[HSE06] corundum (aluminum(III) oxide), Ge substitutional on Al, charge -2, spin 1/2, about C3 symmetry, nucleus: Al with 6 O at 1.86 to 1.97 Å, 3.21 Å from the atom with the most spin (remark: this charge is never the stable one): ²⁷Al quadrupolar coupling constant = 2.63 MHz, η = 0.00, integrated spin magnetization in the atom's Voronoi volume = 0.000 electrons, local p-channel spin population (PAW-sphere projection) = -0.001 electrons
[HSE06] wurtzite aluminium nitride (P63mc), native N interstitial, charge +1, spin 1, about Cs symmetry, nucleus: Al with 4 N at 1.87 to 1.90 Å, 4.46 Å from the atom with the most spin, mean of 2 alike: ²⁷Al quadrupolar coupling constant = -2.79 MHz, η = 0.65, integrated spin magnetization in the atom's Voronoi volume = 0.003 electrons, s-orbital spin population in the atom's PAW sphere = 0.001 electrons, local p-channel spin population (PAW-sphere projection) = 0.002 electrons, Nd↑ − Nd↓ in the atom's PAW sphere = 0.001 electrons